DFT results

formula	space group	method	volume [A^3/atom]
Ga7PAs5Sb	R3m	LDA	22.6